W2SeS3 in Pm, S vacancy, site 1b at 0.33 0.5 0.24 | DD-RSH-CAM | ε(0/-) − E_v: 1.07 eV | E_c − ε(0/-): 0.50 eV
Cu2GaAlSe4 in I-42m, Cu vacancy | DD-RSH-CAM | ε(0/-) − E_v: 0.08 eV | E_c − ε(0/-): 1.83 eV